Computed values

chalcopyrite copper gallium telluride (I-42d, No. 122) by LAK → bulk modulus K 48 GPa [experimental value: bulk modulus 44 GPa (chalcopyrite)]
filled skutterudite Fe4LaSb12 by vdW-DF3-opt2 → bulk modulus K 91 GPa [experimental value: bulk modulus 89 GPa (skutterudite, 298 K, 99% dense)]